Computed values

Calculations on a neutral Ba-on-Al antisite (5-fold site) in BaAuAl6 [P4/mmm] (32-atom cell) with DFT-HSE06 yield an electronic DOS in a window of about ±0.4 eV centered on the Fermi energy of 0.278 states/eV per atom.
Calculations on BaSr5ZrO8 [Immm] with SevenNet-l3i5 (machine-learned potential) yield a bulk elastic modulus of 84 GPa.
When undoped CaSnO3 (perovskite, Pnma) is measured, the optical gap is 4.44 eV. Calculations on neutral interstitial tin (Sn_i) in CaSnO3 (calcium metastannate) [P2_1/c] (cell size N_atoms = 40) with DFT-HSE06 (remark: doubtful) yield a calculated max. energy gap near E_F of 1.692 eV.
With DFT (LDA), we obtain for the (010) facet of Hg3Zn2SeTe4 [Imm2] (4.4 Å thick film) a VBM depth below vacuum of 5.19 eV.
With DFT-r2SCAN, we obtain for Zr2AuAg [P4mm] an a-axis lattice constant of 3.511 Å and a lattice parameter c of 6.468 Å.
With vdW-DF-cx, we obtain for a neutral vacancy on the oxygen sublattice (VO) (3-fold site) in BaFeS2O8 [P-3] (36-atom supercell, referenced to the pure elements) (remark: doubtful: it includes the strain energy of another functional's geometry) an energy of formation of 2.71 eV.
With DFT-r2SCAN, we obtain for a neutral vacancy on the nitrogen sublattice (v_N) (next to 3 Cr and 3 V) in CrV2WN4 [P-6m2] (cell size N_atoms = 32) an average outward displacement of the defect's nearest neighbors of 0.025 Å and a largest atomic shift in the host crystal of 0.140 Å.
With DFT-PBEsol, we obtain for Ca6AuAg [I4/mmm] (remark: without LO-TO splitting) a highest optical phonon frequency at Γ of 185 cm⁻¹.
Calculations on a neutral zinc antisite on the strontium site (ZnSr) in SrZnOTe [P6_3mc] (cell size N_atoms = 32) with PBEsol+U yield a calculated max. energy gap near E_F of 1.458 eV and a calculated occupied-unoccupied gap of 1.458 eV.
With LDA+U, we obtain for K substituting for Ti in anatase TiO2 [I41/amd] (1 in 10) (remark: doubtful) a total spin magnetic moment of the cell of 2.573 μ_B and a maximum local spin moment of 0.498 μ_B.
Calculations on the (110) surface of BaZnIn4 [Cmcm] (4.5 Å film) with DFT (LDA) yield an electronic DOS in a window of about ±0.2 eV centered on the Fermi energy of 0.600 states/eV per atom.
With r²SCAN+SOC, we obtain for lutetium at the lanthanum position (LuLa) (next to 12 La) in La7Zr [Fm-3m] (1 in every 28 substituted) an electronic DOS in a window of about ±0.4 eV centered on the Fermi energy of 1.462 states/eV per atom.
With r²SCAN+D3(BJ), we obtain for a neutral vacancy on the tungsten sublattice (v_W) (4-fold site) in W2V2S5Te3 [Pm] (24-atom supercell, referenced to the pure elements) an energy of formation of 3.45 eV.
Calculations on HfSnO4 [P-42_1m] with DSH yield a calculated max. energy gap near E_F of 5.646 eV and a calculated occupied-unoccupied gap of 5.646 eV.
With r²SCAN+SOC, we obtain for cadmium at the gold position (CdAu) (5-fold site) in Ba2Au3CuAs4 [C222] (1 in every 9 substituted) an electronic DOS in a window of about ±0.4 eV centered on the Fermi energy of 0.344 states/eV per atom.
With DFT-r2SCAN, we obtain for a neutral vacancy on the copper sublattice (VCu) (site 1 of 2) in Pt7Cu4 [P-1] (33-atom simulation cell, Cu-rich chemical potentials) an energy of formation of 1.22 eV.
Calculations on a neutral Mg interstitial in Mg3Cd5S6Se2 [Cm] (32-atom cell, from the pure elements) with DFT (LDA) (remark: doubtful: it includes the strain energy of another functional's geometry) yield an energy of formation of 1.20 eV.
Calculations on tantalum at the silver position (TaAg) in orthorhombic silver aluminium oxide (1 in every 8 substituted) with DFT-PBEsol yield an a-axis lattice constant of 5.327 Å, a b-axis lattice constant of 7.013 Å, a lattice parameter c of 5.329 Å, a mean dopant–neighbour distance over the 4 closest atoms of 2.020 Å and a relative change in volume per atom of -0.954 %.
Calculations on InAl3P2Sb2 [R3m] with PET-MAD-S 1.6 (machine-learned potential) yield an average volume per atom of 26.1 Å^3/atom.
Calculations on Si substituting for Al (next to 11 Al and 1 Ni) in NiAl8 [I4/mmm] (1 in 24) with DFT-r2SCAN yield an a-axis lattice constant of 8.323 Å, a lattice parameter c of 3.874 Å, a mean dopant–neighbour distance over the 12 closest atoms of 2.781 Å and a relative change in volume per atom of -0.639 %.
Calculations on W substituting for Hf in HfTa5C6 [P-3m1] (1 in 4) with r²SCAN+SOC (remark: doubtful: it includes the strain energy of another functional's geometry) yield a substitutional energy of 2.86 eV.
With DFT (LDA), we obtain for the (100) facet of Ir2Co4Pt [Imm2] (5.2 Å thick film) a total magnetic moment per atom of 1.02 Bohr magnetons per atom.
With DFT (LDA), we obtain for neutral carbon in an interstitial position (C_i) in PtAu3 [Pmm2] (cell size N_atoms = 32) an electronic DOS in a window of about ±0.4 eV centered on the Fermi energy of 0.416 states/eV per atom.
With rev-vdW-DF2, we obtain for vanadium at the rhenium position in tetragonal Ba2CaReO6 (1 in every 4 substituted) an electronic DOS in a window of about ±0.4 eV centered on the Fermi energy of 0.340 states/eV per atom.